DFT results

* CuInP2S6-structured CuInP2S6 in the monolayer limit, in a form with no polar shift, on the polar form's lattice: r²SCAN+rVV10 (remark: not checked against measurements) relative energy with respect to the polar structure 255.25 meV per 10-atom cell
* CuInP2S6-type monolayer of CuInP2Se6, in a form with the mobile ion in the middle plane, moved towards the phosphorus, on the polar form's lattice: DFT-r2SCAN (remark: not checked against measurements) relative energy with respect to the polar structure 159.54 meV per 10-atom cell